DFT results

| crystal | system | functional | remark | initial-state O 1s binding-energy shift (relative to its element's mean in the defect-free film) [eV] | initial-state O 1s binding-energy shift (relative to the same atom without the defect) [eV] |
|---|---|---|---|---|---|
| amorphous multicomponent oxide with In, Ga and Zn cations in a mole ratio of 2:1:3 | O atom (bonded to 2 In and 1 Ga; to 2 In, 1 Ga and 1 Zn without the defect; 2.84 Å from the defect) at an O vacancy (charge +2; the missing O was bonded to 2 In and 2 Zn; nearest metals In at 2.4 Å, In at 2.4 Å, Zn at 2.6 Å, Zn at 3.4 Å and Zn at 3.5 Å) | DFT-r2SCAN | not checked against measurements; a learned potential made the glass; without the cell's charged background, about 0.2 eV higher per unit of positive charge; with the core hole its sign may differ | -0.29 | -0.28 |
| amorphous multicomponent oxide with In, Ga and Zn cations in a mole ratio of 2:3:1 | O atom (bonded to 3 Ga; 3.42 Å from the defect) at interstitial H (charge -1; as a hydroxyl; nearest metals Zn at 2.4 Å, In at 2.5 Å, In at 2.5 Å, Ga at 2.7 Å and Ga at 2.7 Å) | DFT-r2SCAN | not checked against measurements; a learned potential made the glass; metals trap two of the electrons, and in HSE06 such forms are almost never as stable as charge +1; without the cell's charged background, about 0.2 eV higher per unit of positive charge; with the core hole its sign may differ | 0.41 | -0.26 |